Calculated properties

Q: What does r²SCAN give for In2Ga3Al2As7 (R3m, No. 160)?
A: The atomic volume is 24.4 Å3/atom.

Task: estimate the HSE result for Ca2VNi2 (C2/m, No. 12).
Answer: atomic volume 20.3 Å3/atom